First-principles data

Ti₂TaNbAl₁₂ (Pmmm), neutral V_{Al} defect (site 6 of 6), 32-atom simulation cell by r2SCAN meta-GGA → DOS within ~0.4 eV of EF 0.420 states/eV per atom
WGeSi (I4mm), neutral Ge-on-W antisite, 27-atom cell by DFT (PBEsol) → DOS within ~0.4 eV of EF 0.247 states/eV per atom